DFT results

crystal; symmetry; theory; result
LaAsS3; P21/m; DFT (r2SCAN); "m_h* along b 0.37 m₀; effective mass of holes at 10° to the bc-plane normal 1.0 m₀; m_h* (10° from c) 4.1 m₀"
triclinic MgGaAlTe3Se; P1; r2SCAN+rVV10; "hole mass m_h at 19 degrees from [1−1−1] 0.49 m₀; hole mass m_h at 24 degrees from [110] 0.97 m₀; hole mass m_h at 17 degrees from [101] 4.5 m₀"
rhombohedral CaIn2As2O7; R32; DFT (r2SCAN); "hole effective mass m_h* in the (001) plane 3.8 m₀; hole effective mass along c 2.6 m₀"
tetragonal Cs2RbMg2Br7; I4/mmm; r2SCAN+rVV10; "hole effective mass m_h* in the (001) plane 3.4 m₀; hole effective mass along c 42 m₀"
triclinic C4H6CoN14; P-1; r2SCAN+rVV10; hole mass m_h at 4 degrees from [101] 9.2 m₀
hexagonal Ba5(AsO4)3Cl; P63/m; DFT (r2SCAN); "hole effective mass m_h* in the (001) plane 35 m₀; hole effective mass along c 4.2 m₀"
NaH3; C2/m; r2SCAN+rVV10; "hole eff. mass (4° from a) 1.0 m₀; m_h* along b 1.1 m₀; hole mass 4° off the ab-plane normal 31 m₀"
Ba5Ho8Zn4O21; I4/m; DFT (r2SCAN); "hole effective mass m_h* in the (001) plane 5.3 m₀; hole effective mass along c 0.60 m₀"
monoclinic LuAsP4; P21/m; DFT (r2SCAN); "hole eff. mass (17° from a) 0.67 m₀; m_h* along b 0.79 m₀; hole mass 17° off the ab-plane normal 1.1 m₀"
orthorhombic RbK2AlP2; Ibam; r2SCAN+rVV10; "hole effective mass along c 0.71 m₀; a-axis hole effective mass 0.72 m₀; m_h* along b 6.3 m₀"
orthorhombic NaPbCuO4; Imma; DFT (r2SCAN); "a-axis hole effective mass 0.65 m₀; m_h* along b 2.5 m₀"
tetragonal RbCaBr2F; P4/mmm; r2SCAN+rVV10; "hole effective mass m_h* in the (001) plane 2.3 m₀; hole effective mass along c 1.2 m₀"
KEuCu2F8; I422; DFT (r2SCAN); "hole effective mass m_h* in the (001) plane 31 m₀; hole effective mass along c 15 m₀"
orthorhombic Li7(NH)3(NH2); Pna21; DFT (r2SCAN); "a-axis hole effective mass 1.5 m₀; m_h* along b 5.3 m₀; hole effective mass along c 8.6 m₀"
tetragonal FeGa2Se4; P-42m; DFT (r2SCAN); "hole effective mass m_h* in the (001) plane 2.2 m₀; hole effective mass along c 3.0 m₀"
tetragonal Ba3Cu3Sc4O12; I4/mcm; DFT (r2SCAN); "hole effective mass m_h* in the (001) plane 3.7 m₀; hole effective mass along c 3.7 m₀"
triclinic C13H11CdNO7; P-1; r2SCAN+rVV10; "hole eff. mass (5° from a) 7.2 m₀; effective mass of holes at 24° to the b-axis 10 m₀"
monoclinic K3La2AcTe6; C2/m; r2SCAN+rVV10; "a-axis hole effective mass 0.68 m₀; m_h* along b 0.68 m₀; effective mass of holes along c* 2.3 m₀"
orthorhombic MnAsO4; Cmmm; r2SCAN+U; "m_h* along b 1.4 m₀; a-axis hole effective mass 6.9 m₀; hole effective mass along c 10 m₀"
monoclinic K3Sc2CrSe6; C2/m; r2SCAN+rVV10; "a-axis hole effective mass 0.52 m₀; m_h* along b 0.54 m₀; effective mass of holes along c* 4.0 m₀"
Sr4OBr6; P63mc; r2SCAN+rVV10; "hole effective mass m_h* in the (001) plane 5.4 m₀; hole effective mass along c 11 m₀"
Ga(HF2)F2; C2/c; r2SCAN+rVV10; "hole eff. mass (4° from a) 1.2 m₀; hole mass 4° off the ab-plane normal 40 m₀"
orthorhombic Mo2O5; Pmmn; r2SCAN+U+rVV10; "a-axis hole effective mass 1.4 m₀; hole effective mass along c 3.9 m₀"
monoclinic Mn2BrCl3; C2/m; r2SCAN+U+rVV10; m_h* along b 0.56 m₀
Mn(IO3)2; P21; DFT (r2SCAN); "hole effective mass along c 2.9 m₀; a-axis hole effective mass 5.7 m₀; m_h* along b 6.4 m₀"
rhombohedral Rb4La3BiS8; R-3m; r2SCAN+rVV10; "hole effective mass m_h* in the (001) plane 1.3 m₀; hole effective mass along c 13 m₀"
orthorhombic Ca2PaN3; Immm; DFT (r2SCAN); "m_h* along b 0.26 m₀; a-axis hole effective mass 12 m₀"
K2MnSnBr6; R-3; r2SCAN+U+rVV10; "hole effective mass m_h* in the (001) plane 1.7 m₀; hole effective mass along c 1.6 m₀"
trigonal RbInUBr6; P-31c; r2SCAN+U; "hole effective mass m_h* in the (001) plane 3.2 m₀; hole effective mass along c 38 m₀"
monoclinic Na4GeSe4·14H2O; C2; r2SCAN+rVV10; "hole mass 21° off the ab-plane normal 17 m₀; hole mass m_h at 5 degrees from [10−1] 31 m₀"
SrBSe3; P21/c; r2SCAN+rVV10; "effective mass of holes along c* 1.2 m₀; a-axis hole effective mass 2.2 m₀; m_h* along b 2.3 m₀"
tetragonal RbLa2Ti2TaO10; P4mm; DFT (r2SCAN); "hole effective mass m_h* in the (001) plane 2.6 m₀; hole effective mass along c 15 m₀"